Calculated properties

[HSE12] rock-salt magnesium telluride (remark: doubtful): hole effective mass mh* harmonically averaged over directions = 0.416 m_e
[PET-OMat-S (machine-learned potential)] infinite-layer SrCuO₂, Pb_{Sr}, 1 in every 8 substituted: ΔE_sub = 4.01 eV
[DFT (LDA)] MgCo2B2 (I4/mmm), (100) surface, 6.9 Å film (remark: doubtful: it includes the strain energy of another functional's geometry): surface formation energy = 2.93 J/m2
[r2SCAN+rVV10] trigonal WMoCr (P3m1), neutral V_{W} (14-fold site), 36-atom simulation cell: density of states N(E) averaged over approximately EF ± 0.4 eV = 0.664 states/eV per atom